With one-shot HSE06 on r2SCAN+rVV10 orbitals and geometries, we obtain for a free-standing (110) film of 6 cation layers cut from tetragonal (P42/nmc) HfO2 (indexed on a 3.6 × 3.6 × 5.2 Å cell, with 2 × (O replaced by NH) on each face per 26 Å² cell) (remark: not checked against measurements; it may have no barrier to the lower form; the bare film was held to its symmetry; only metastable) an E_sub per O replaced by NH (referenced to the clean slab, NH3 consumed, H2O formed, negative if favored) of 0.944 eV. Calculations on a free-standing (100) film of 2 cation layers cut from polar orthorhombic (Pca21) ZrO2 (polar axis c, with 2 × (O replaced by 2 F) on each face per 26 Å² cell) with one-shot HSE06 on r2SCAN+rVV10 orbitals and geometries (remark: not checked against measurements; rough, as the bare film leaves this phase) yield an E_sub per substitution of 2 F for one O on the pristine slab, using HF and producing H2O (negative when energetically favoured) of -1.849 eV.